First-principles data

In2La (space group Cmmm, #65) was studied in GAM (remark: doubtful: it relaxed to a cell whose proportions differ from the given one's by over 8%), where its V/N equals 29 Å3/atom.
Within vdW-DF3-opt1, In6AlSb7 (space group R3) is found to have an incompressibility of 43 GPa.